C5H10N2O6 (P21) was studied in r2SCAN+rVV10, where its stiffness coefficient c11 equals 17.7 GPa, its stiffness coefficient c12 equals 11.4 GPa, its stiffness coefficient c13 equals 17.5 GPa, its stiffness coefficient c22 equals 29.9 GPa, its stiffness coefficient c23 equals 12.2 GPa and its stiffness coefficient c33 equals 21.5 GPa.